First-principles data

Task: estimate the r²SCAN result for BaHg4 (space group I4/mmm).
Answer: shortest Hg–Hg bond length 2.88 angstrom and minimum barium–mercury bond distance d_min 3.52 angstrom